DFT (r2SCAN) run on molybdenum (Mo) [Im3̄m], pair of substitutional silver (replacing molybdenum) and interstitial oxygen atoms, separated by 2.61 Å, 2 host atoms adjacent to both, 5 Mo around O, 108-site supercell finished: shortest O-Mo distance = 1.94 Å